DFT results

When copper(II) hexafluoroarsenate (Cu(AsF₆)₂) (P1̄) is calculated with r²SCAN+rVV10, the magnetic moment is 0.00 μB/atom.
We ran HSE06 on the (001) facet of lanthanum orthoantimonate (LaSbO₄) (P2₁/c) (terminated by O over LaO, from the bulk band edges) and found that its ionization potential is 6.79 eV.
We ran r²SCAN with HSE06 band edges on interstitial Cr in alpha-Si3N4 (P31c) (remark: further charges may be stable) and found that its emission width at 300 K (electron capture at charge +2) is 0.66 eV.
We ran r2SCAN on the (110) facet of Al₂B₂Co₃ (Cmmm) (terminated by a half layer of Co over Co and B) and found that its outer atoms move out from slab middle (Co) is -0.04 Å.